Simulation summary

## Sb<sub>2</sub>Te<sub>2</sub>S (space group R-3m)
r2SCAN+rVV10 results
∂E<sub>g</sub>/∂p: -136 meV/GPa
calculated bandgap volume deformation potential α<sub>V</sub>: 3.89 eV
calculated logarithmic volume derivative of the minimum direct bandgap: 3.89 eV
incompressibility K: 28.7 GPa

## CaMn<sub>2</sub>P<sub>2</sub> (space group P-3m1)
r²SCAN results
∂E<sub>g</sub>/∂p: -32.5 meV/GPa
calculated bandgap volume deformation potential α<sub>V</sub>: 2.10 eV
calculated logarithmic volume derivative of the minimum direct bandgap: 2.10 eV
relative change in magnetic moment per unit volumetric strain, (dM/M)/(dV/V): 0.43
incompressibility K: 64.5 GPa